Computed values

PET-MAD-S 1.6 (machine-learned potential) predicts that WIr2Al (P4/mmm) has a compression modulus of 236 GPa.
HISS predicts that the MgPb3S3Se(010) surface (Cm, no. 8) (4.1 Å film) has a calculated minimum vertical band gap of 3.152 eV.
MS-B86bl gives ordered ScSe0.5S0.5 (P6_3/mmc, no. 194) a DOS near EF (about ±0.4 eV) of 0.381 states/eV per atom.
PET-OMat-S (machine-learned potential) predicts that Ga-site Cd in Ti3Zn2Ga (C2/m, no. 12) (1 in 6) has a substitution energy E_sub of 1.3 eV.
DFT (r2SCAN) gives the Mo5Pt4(110) surface (I4/mmm, no. 139) (17.7 Å film) a mean nearest-neighbor separation of 2.686 angstrom, a film thickness (nucleus to nucleus) of 15.73 angstrom and a smallest interatomic separation of 2.612 angstrom.
DFT (r2SCAN) gives Pt-site Ag (site 4 of 4) in HfMn2Pt9 (P4/mmm, no. 123) (2.78% Ag) a DOS near EF (about ±0.4 eV) of 0.619 states/eV per atom, a degree of spin polarisation around EF of 17.92 %, a net spin magnetisation per cell of 36.9 μB and a largest local spin magnetic moment μ_spin of 4.185 μB.
DFT (r2SCAN) predicts that In-site Mg (next to 3 As and 1 P) in CuPt-ordered InP0.5As0.5 (1 in 14) has a unit-cell edge length a of 4.225 angstrom, a unit cell dimension c of 20.90 angstrom, an avg. dopant–NN distance (4 neighbors) of 2.563 angstrom and a relative change in mean atomic volume of -0.573 %.
v2-sregTM predicts that the Y2Pt2In3(001) surface (C2/m, no. 12) (20.3 Å film) has a DOS near EF (about ±0.2 eV) of 0.636 states/eV per atom.
DFT (r2SCAN) predicts that a neutral La interstitial in LaAuSi (P63/mmc) (24-atom cell, from the pure elements) has a ΔEf of 2.5 eV.
MACE-MPA-0 (machine-learned potential) gives the Nb3WMo8(001) surface (Immm, no. 71) (4.7 Å film) a surface energy σ of 3.4 J m-2.
DFT (LDA) predicts that Ru2CoAl3 (P4/mmm, no. 123) has a DOS near EF (about ±0.2 eV) of 0.667 states/eV per atom.
PBEsol+DMFT gives VIr2Te3Se3 (Cm) a maximum dynamically screened moment of a d shell in the paramagnetic state of 2.236 μB and a max. instantaneous d moment of 2.666 μB.